DFT results

At the DFT (r2SCAN) level, Mn2Pd9I (#115) shows a ρ of 9.87 g/cm^3, a decomposition energy ΔE_d (compound minus competing phases) of 51 meV atom⁻¹, an E_coh per atom of 3.97 eV atom⁻¹ and a DOS at the Fermi level of 0.84 per eV per atom.
At the r2SCAN+D4 level, BiCdO2Br (#38) shows a ρ of 7.21 g/cm^3 and a decomposition energy ΔE_d (compound minus competing phases) of 14 meV atom⁻¹.